Calculated properties

Ir2Pb3 (P-3m1) / DFT-PBEsol / DOS near EF (about ±0.4 eV) 0.474 states/eV per atom / Voigt–Reuss–Hill shear modulus 24.91 GPa / Hill Young's modulus EH 69.72 GPa / c11 145.8 GPa / c12 104.5 GPa / c13 106.7 GPa
Mg2NiAl (P63/mmc, #194) / r²SCAN-L / DOS near EF (about ±0.4 eV) 0.366 states/eV per atom
Ti2W2C3 (C2/m, #12) / PET-MAD-S 1.6 (machine-learned potential) / incompressibility 240 GPa
Nb4Co6SiGe (P-3m1, #164), 1 + 1 superlattice / DFT-r2SCAN / heat of formation -0.30 eV per atom
KSbSTe (P21/m, #11) / DFT (LDA) (remark: doubtful: it includes the strain energy of another functional's geometry) / heat of formation -0.65 eV per atom
NiSi2 (Fm-3m, #225) / DFT (LDA) / heat of formation -0.46 eV per atom [measured: formation enthalpy = -86.5 kJ/mol (298 K)]
Ba4Cu3Ag3 (P2/m, #10), 1 + 1 superlattice / DFT-PBEsol / heat of formation -0.04 eV per atom
La2Pd4Sb2AsP (P-4m2, #115), 1 + 1 superlattice / DFT (LDA) (remark: doubtful: it includes the strain energy of another functional's geometry) / heat of formation -0.97 eV per atom
TiNbW2C3 (Cm, #8), 1 + 1 superlattice / DFT-r2SCAN / heat of formation -0.51 eV per atom
W3Sn (Pm-3n) / DFT-PBEsol (remark: doubtful: two programs disagree under PBEsol) / k at 589 nm 3.154
B4 MgS / DFT-HSE06 / calculated density 2.067 g/cc / mean nearest-neighbour (NN) spacing 2.449 Å / a-axis length 4.028 Å / lattice constant c 6.447 Å / average bond length from S to its 4 closest atoms 2.451 Å [measured: MgS (Fm-3m): density = 2.68 g/cm³ (pycnometry)]
NbAsP (P2/c, #13), 2 + 2 superlattice / DFT-r2SCAN / V/N 17.1 Å³/atom
TaTiRu2 (Pccm), 2 + 2 superlattice / PET-MAD-S 1.6 (machine-learned potential) / incompressibility 169 GPa
IrCo4 (I4/m, #87) / DFT-PBEsol / V/N 11.0 Å³/atom
Ti2Cu3 (I4/mmm, #139) / DFT-HSE06 / computed electronic band gap 0.00 eV
Ta2RhAuCo2Cd2 (P-4m2, #115), 1 + 1 superlattice / WC / V/N 15.2 Å³/atom
TiTaRe4 (F-43m, #216) / DFT-PBEsol / heat of formation -0.11 eV per atom
HfZrO4 (Pm, #6), 1 + 1 superlattice / PBEsol+SOC / computed electronic band gap 3.48 eV
TaSe2, free-standing 2D crystal, two layers, parallel, Se over a deeper Se / DFT (LDA) / computed electronic band gap 0.00 eV
NbPd (P4/nmm) / DFT-HSE06 / V/N 16.4 Å³/atom
IrGaSi (P2/c, #13), 2 + 2 superlattice / DFT-r2SCAN / heat of formation -0.52 eV per atom
Ti2PSe2, free-standing 2D crystal, two layers, parallel, Se over Se / DFT-r2SCAN / DOS near EF (about ±0.2 eV) 0.382 states/eV per atom
CdSiN2 (I-42d, #122) / DFT-r2SCAN / CBM effective mass 0.32 m_0
Sc4InGaS2 (P-6m2, #187), 1 + 1 superlattice / DFT-HSE06 / computed electronic band gap 0.00 eV